r2SCAN gives TlNbB2O6 (#33) an EFG tensor eigenvalue V_zz for Tl of -8.03 ×10²¹ V/m², an electric field gradient asymmetry η at the thallium nucleus of 0.93, an EFG tensor eigenvalue V_zz for Nb of 3.12 ×10²¹ V/m², an electric field gradient asymmetry η at the niobium nucleus of 0.35, an absolute value of the nuclear quadrupole coupling constant of niobium of 24.1 MHz and a highest nuclear quadrupole resonance frequency of niobium of 3.98 MHz.

r2SCAN+rVV10 gives K2PaCl4F2 (#12) an electron effective mass m* of 8.80 m_e.

r2SCAN gives ZrV2Mn3 (#123) a ratio of absorption cross-section to particle volume for a small sphere suspended in water at wavelengths of 400 to 700 nm of 12 μm²/μm³ and a ratio of absorption cross-section to particle volume for a small sphere suspended in water at wavelengths of 700 to 1350 nm of 6.0 μm²/μm³.

r2SCAN gives MnRh5Pt6 (#71) a Bader partial charge averaged over Mn sites of 1.05 e, a Bader partial charge averaged over Rh sites of 0.15 e and a Bader partial charge averaged over Pt sites of -0.30 e.

r2SCAN gives ordered Ba0.5Sr1.5Si (#26) an electron effective mass m* of 0.23 m_e.

r2SCAN+rVV10 gives Na3SbTe3 (#198) an occupied Te 5p band center relative to the valence band maximum of -1.32 eV.

r2SCAN gives Cu2Au7Ga2 (C2/m) a theoretical band-gap energy (incl. SOC) of 0.00 eV.

r2SCAN gives NaTlHfF6 (#163) an EFG tensor eigenvalue V_zz for Na of 0.41 ×10²¹ V/m², an electric field gradient asymmetry η at the sodium nucleus of 0.00, an absolute value of the nuclear quadrupole coupling constant of sodium of 1.02 MHz, a highest nuclear quadrupole resonance frequency of sodium of 0.512 MHz, an EFG tensor eigenvalue V_zz for Tl of -1.58 ×10²¹ V/m² and an electric field gradient asymmetry η at the thallium nucleus of 0.00.